Computed values

compound & space group & case & theory & remark & result \\
\hline
bare Ru(0001) slab & - & (1,3-cyclohexadiene)(p-cymene)ruthenium adsorbed on a full inhibitor layer of bis(dimethylamino)dimethylsilane (bound by SiMe2(NMe2)2 → SiC6H17N2* + ½ H2; 1.9 per nm²), less one molecule per cell,, lateral cell area: 1.57 nm² & transition-state theory on optB88-vdW//r²SCAN+rVV10 & not checked against measurements; it binds more strongly between the inhibitors; rates may be too high at low temperature; with estimated vibrations & Arrhenius E_a for molecular desorption at 250 °C 1.48 eV; lg(k_des/s⁻¹), molecular desorption, T = 150 °C 1.3; lg(k_des/s⁻¹), molecular desorption, T = 250 °C 4.7; lg(k_des/s⁻¹), molecular desorption, T = 350 °C 7.0 \\
antipolar orthorhombic (Pbca) HfO2 with La on 6.25% of the cation sites and W on 3.12% of the cation sites & - & stress-free, one quasi-random Hf29La2WO64 cell & r²SCAN+rVV10 & not checked against measurements & computed band gap E_g (counting any defect levels) 2.9 eV \\
bare Ir(111) & - & B atom (in B2H3; bonded to 2 H and B, and to 2 Ir of the surface; one of 2 alike) of reacted B2H6 (split into B2H3 (on Ir) and 3 × H (on Ir)), coverage 0.98 per nm² & r²SCAN+rVV10 & other products may be lower & distance from B to its nearest bonded H neighbour 1.20 angstrom; max. B-H bond distance 1.34 angstrom; bond length d(B-B) 1.85 angstrom; minimum adsorbate–substrate bond length d(B–Ir) 2.12 angstrom; B-Ir bond length to surface (max) 2.14 angstrom; height h above the top non-H atom of the adsorbate-free slab 1.7 angstrom \\
4-layer WSe2 with AbA BcB CbC AcA stacking & - & stacking listed bottom to top, anions in uppercase & r²SCAN+rVV10 & not checked against measurements & difference in mean electrostatic potential at the atomic sites (layer 2 minus layer 1, counted from the bottom) -39.8 mV; net electron transfer from layer 1 to the overlying layer 2 1.34 ×10¹² cm⁻²; difference in mean electrostatic potential at the atomic sites (layer 3 minus layer 2, counted from the bottom) 0.0 mV; net electron transfer from layer 2 to the overlying layer 3 0.00 ×10¹² cm⁻²; difference in mean electrostatic potential at the atomic sites (layer 4 minus layer 3, counted from the bottom) 39.8 mV; net electron transfer from layer 3 to the overlying layer 4 -1.34 ×10¹² cm⁻² \\
4H-carborundum & - & vacancy-Ge pair (V_C–Ge_Si), 4H polytype, charge -1, spin 1/2, on the hexagonal site of C and the hexagonal site of Si, about C1 symmetry, nucleus: C with 4 Si at 1.88 to 1.91 Å, 1.91 Å from the atom with the most spin & HSE06 & - & A(¹³C) principal value (smallest in magnitude) 42.0 MHz; A(¹³C) principal value (second largest in magnitude) 42.6 MHz; ¹³C hyperfine tensor eigenvalue with the largest absolute value 56.6 MHz; core-polarization contribution to the ¹³C isotropic hyperfine coupling constant -3.88 MHz \\
quartz (silicon(IV) oxide) & No. 154 & H-vacancy pair (H_i–V_Si), spin-1/2 center with charge -2 and roughly C1 symmetry & HSE06 & - & total hydrogen spin population 0.00 electrons; total oxygen spin population 1.00 electrons; total silicon spin population -0.01 electrons \\
amorphous In-Ga-Zn oxide (In:Ga:Zn = 1:2:1) & - & random O atom, defect-free & LAK with a full core hole on r²SCAN geometries & such values missed their lab check; a learned potential made the glass & highest of 32 site-resolved oxygen K-edge absorption centroids (taken from 528 to 548 eV, spectra broadened by 1 eV and calibrated to the experimental ZnO peak) 539.08 eV; site-to-site variation (1σ) in the O K-edge XAS centroid energy across 32 sites 0.29 eV; mean O K-edge absorption centroid energy of the 3 O atoms bonded to 2 Ga and 1 Zn (window 528–548 eV, broadening 1 eV, energy scale calibrated to the measured peak of ZnO) 538.62 eV; mean O K-edge absorption centroid energy of the 4 O atoms bonded to 2 In and 1 Ga (window 528–548 eV, broadening 1 eV, energy scale calibrated to the measured peak of ZnO) 538.44 eV; intensity-weighted mean energy of O K-edge absorption in the 528–548 eV range, averaged over the 4 sites where the absorber bonds to 2 In, 1 Ga and 1 Zn, with spectra broadened by 1 eV and calibrated to the measured peak of ZnO 538.67 eV; mean O K-edge absorption centroid energy of the 5 O atoms bonded to 1 In and 2 Ga (window 528–548 eV, broadening 1 eV, energy scale calibrated to the measured peak of ZnO) 538.45 eV \\
tetragonal (P42/nmc) Hf0.5Zr0.5O2 with N on 6.25% of the anion sites and compensating vacancies on 3.12% of the O sites & - & stress-free, one quasi-random Hf16Zr16O58N4 cell & r²SCAN+rVV10 & - & volume per cation site 33.18 Å^3 \\
low-density a-InGaZnO4 model with ρ = 4.75 g·cm⁻³ & - & Zn atom (bonded to 4 O; 2.62 Å from the defect) at an O vacancy (charge 0; the missing O was bonded to 2 Ga and 1 Zn; nearest metals Ga at 2.1 Å, Ga at 2.4 Å, Zn at 2.6 Å, In at 3.6 Å and In at 3.6 Å) & r2SCAN & such values missed their lab check; a learned potential made the glass & ⁶⁷Zn quadrupole coupling constant (C_Q) 35.8 MHz; η (EFG) 0.55 \\
H-terminated Si(001)-(2×1) except at the reaction site & - & reaction GeCl4(g) → GeCl3* + Cl* (dissociative adsorption) at neighbouring atoms of two dimers in one row (bare Ge and bare Ge), 2.36 nm² slab cell & RPBE//r²SCAN+rVV10 & not checked against measurements & adsorption energy of the reactant before it reacts (negative values mean binding) 0.22 eV; reaction energy ΔE, separated reactants → product -1.70 eV \\
C vacancy with N in place of Si beside it near the interface of SiO2 on the polar faces of 4H-SiC & - & in the 4H-SiC, 3.8 Å away from interface 1 with SiO2, Si face (0001) & TASK & one site in one model; shallow levels aren't counted; the defect moves or rebonds away from this site; includes a wider rearrangement of the stack; a broken-symmetry spin state & trap charge state in equilibrium with E_F at E_v of 4H-SiC 0.00 e; thermodynamically stable charge state with the Fermi level at the 4H-SiC CBM -3 e \\
vacancy of Sb in free-standing monolayer antimonene (buckled honeycomb) & - & - & HSE06 & depends on the cell's size; not checked against measurements & ΔE_f (q = 0, solid Sb reference) 1.76 eV; formation energy when neutral (with Sb from the monolayer itself) 1.82 eV \\
gaseous TaH2F & - & name: fluorodihydridotantalum & CCSD(T)//ωB97X-D3(BJ) & not checked against measurements & IE_v 8.16 eV; IP_ad 7.91 eV; electron affinity (vertical) 0.67 eV \\
reaction ring-C6* → chain-C6* on Si-terminated tetragonal MoSi2(112) & - & chain-C6: a chain of bare carbon atoms, ring-C6: a ring of bare carbon atoms & harmonic transition-state theory on r²SCAN+rVV10//rev-vdW-DF2 & the same calculation in rev-vdW-DF2 missed its lab check on barriers; a pose that displaces a surface atom is lower; the surface itself rearranges & log10 k_fwd (s⁻¹) at 200 °C 3.0; log10 k_fwd (s⁻¹) at 300 °C 4.8; log10 k_fwd (s⁻¹) at 400 °C 6.1 \\
the product complex of the gas-phase ligand exchange MoO2(acac)2 + AlH3 → MoH(O)2(acac) + AlH2(acac) & - & singlet; acac: acetylacetonate & ωB97M-V//ωB97X-D3(BJ) (ωB97X-V for some structures) & not checked against measurements & enthalpy relative to the separated reactants at 298 K -216.2 kJ mol⁻¹ \\
β-gallium sesquioxide & No. 12 & N interstitial (N_i), charge +1, spin 1, about Cs symmetry, nucleus: Ga with 5 O at 1.91 to 2.09 Å and 1 N at 2.04 Å, 2.04 Å from the atom with the most spin, mean of 2 alike & DD-PBE0 on HSE06 geometries & - & spin-up minus spin-down electron count in the atom's Voronoi cell 0.037 electrons \\
polar orthorhombic (Pca21) Hf0.25Zr0.75O2 with Ba on 6.25% of the cation sites and compensating vacancies on 3.12% of the O sites & - & zero pressure, one Zr23Hf7Ba2O62 SQS & LDA & - & mean static k value at fixed strain 24.4; ε_aa(0) at fixed strain, a being the long axis 21.8; constant-strain static dielectric constant, b-axis component 24.7; static k value along the polar c axis at fixed strain 26.7 \\
amorphous In-Ga-Zn oxide (In:Ga:Zn = 2:1:2) & - & In atom (neighbours O at 2.08, 2.13, 2.25 and 2.35 Å; nearest metal Zn at 3.19 Å; 2.1 Å from the defect) with the most spin in its sphere at an O vacancy (charge +1; the missing O was bonded to 3 In; nearest metals In at 2.1 Å, In at 2.2 Å, In at 2.6 Å, In at 3.3 Å and Zn at 3.5 Å) & LAK on r²SCAN geometries & a learned potential made the glass; this form is never the stable one in HSE06 & s-projected atomic spin population (PAW sphere) 0.108 electrons; p spin population ρ_p inside the atom's PAW sphere 0.087 electrons; net spin of d character in the atom's projector augmented-wave sphere 0.004 electrons \\
POF3 adsorbed on the Co (0001) facet & - & - & RPBE//rev-vdW-DF2 & the same calculation in rev-vdW-DF2 missed its lab check; some starts fell apart, so it may be short-lived & adsorption energy E_ads (negative = bound) 0.21 eV; energy of formation from H2O(g), PH3(g), HF(g) and H2(g) -1.01 eV \\
Pb-doped α-PbO2-type TiO2 (1 Pb_Ti + 1 V_O per 16 f.u.) & - & most stable configuration found, fully relaxed cell & PBEsol & the same calculation in r2SCAN+rVV10 missed its lab check; the rutile cell is partly reconstructed; the rutile cell can't hold a distortion that may lower it; the α-PbO2-type cell is partly reconstructed; these methods wrongly put other TiO2 phases below rutile; the α-PbO2-type cell's phonons weren't tested & E_rel (rutile reference) -49.1 meV per formula unit \\
initially bare W(110), then modified (added Cl: 7.1 per nm²) & - & recoil ejection of Cl from the surface, kick along the outward normal to the Cl atom, which has 3 Cl-W bonds to the surface and is outermost, 0.85 nm² cell at 0 K & r²SCAN+rVV10 on r²SCAN geometries & the same calculation in r2SCAN missed its lab check on differences between elements' cohesive energies & unrelaxed binding energy of Cl (cost of removal as a neutral atom, all atoms fixed) 4.22 eV \\
single gas-phase pair of neutral Ne and Te atoms & - & lowest potential curve found, separated-atom asymptote set to zero & scalar-relativistic ωB97M-V & not checked against measurements & interatomic potential energy U(r) at r = 0.5 Å 1013.7 eV; interatomic potential energy U(r) at r = 0.6 Å 580.9 eV; interatomic potential energy U(r) at r = 0.7 Å 357.7 eV; interatomic potential energy U(r) at r = 0.8 Å 228.5 eV; interatomic potential energy U(r) at r = 0.9 Å 143.7 eV; interatomic potential energy U(r) at r = 1 Å 89.22 eV \\
amorphous WO3 with 4.1 OH per nm² (a model of tungsten's native oxide) & - & reaction O-H* + RuO4 → O* and (RuO4·H)*, 1.46 nm² cell, gas at 10 Pa & transition-state theory on HSE06-D3(BJ)//r²SCAN+rVV10 & r2SCAN+rVV10 missed its lab check on sticking probabilities; one patch of a glass that a learned potential made; with estimated vibrations & log10 k_fwd (k_fwd in s⁻¹, adsorbed reactant) at 250 °C -0.2 \\
In–P bond cleavage in InCl2(H2O)-PH2 (a cluster model of InP) by HCl in aqueous solution & - & reactants plus 3 explicit H2O, preformed etchant complex conc. 1 M, incoming group attaches to the metal first & ωB97M-V/C-PCM//B3LYP-D4 & this method missed its lab check; includes the metal's uptake of water; the metal may hold too few waters & G_rel of the product complex (25 °C, reference: infinitely separated reactants) -52.3 kJ mol⁻¹ \\